First-principles data

At the HISS level, WC-type ZrSe shows a volume of 19.7 Å³ per atom.